Calculated properties

| Compound | Functional | Remark | Result |
|---|---|---|---|
| Cl on Se's site in free-standing monolayer 2H-WSe2 | rev-vdW-DF2 | a lower bound, as the guest's own compounds aren't counted; not checked against measurements | ΔEf, neutral charge state, W-rich, Cl supplied by Cl₂ gas 0.36 eV; ΔEf, neutral charge state, Se-rich, Cl supplied by Cl₂ gas 1.10 eV |
| F_S + V_S pair on opposite faces of a free-standing 2H-MoS₂ monolayer | r²SCAN+rVV10 | a lower bound, as the guest's own compounds aren't counted; not checked against measurements | ΔEf, neutral charge state, Mo-rich, F supplied by F₂ gas -0.78 eV; ΔEf, neutral charge state, S-rich, F supplied by F₂ gas 2.00 eV |